DFT results

At the r²SCAN level, LiGaSe2 [Pna21] shows an enthalpy of formation of -1.1 eV per atom.